First-principles data

[GGA-PBE] NbTa2Si6 (C222, no. 21): atomic volume = 14.7 Å³ per atom